- NiCo2V (P4/mmm, #123): DFT-r2SCAN bulk modulus 206 GPa
- UBa3N4 (Fmm2, #42): DFT-HSE06 theoretical least direct gap 1.82 eV, theoretical band gap with spin-orbit coupling 1.73 eV, theoretical least direct gap with spin-orbit coupling 1.73 eV
- LaKCs2Br6 (P21/c, #14): r²SCAN+rVV10 distance to the next valence band 0.00 eV
- Cu2TiHfGe4 (P4mm, #99): DFT-r2SCAN plasma frequency 4.29 eV, rms Fermi velocity 4.97 ×10⁵ m/s, resistivity times mean free path 14.3 ×10⁻¹⁶ Ω m², lowest plasma frequency 3.53 eV, highest plasma frequency 4.63 eV, resistivity times mean free path along best axis 12.6 ×10⁻¹⁶ Ω m²
- Ni2Fe3 (Pmna, #53): DFT-r2SCAN magnetisation 2.00 T, spin polarisation at Fermi level -57 %; vs lab value: Fe0.6Ni0.4 (alloy, L1_0, P4/mmm): saturation magnetisation = 1.847 T (film)
- Au6Ca2Ba (Immm, #71): DFT-r2SCAN permittivity at 633 nm (ε1) 0.64, permittivity at 633 nm (ε2) 16
- Zn3Ni2 (P4/mmm, #123): DFT-r2SCAN resistivity times mean free path along worst axis 15.7 ×10⁻¹⁶ Ω m²
- FePuC2 (P4/nmm, #129): DFT-r2SCAN electrons per atom (filled shells, C 2p) 3.1, band centre from the Fermi level (filled shells, C 2p) -4.63 eV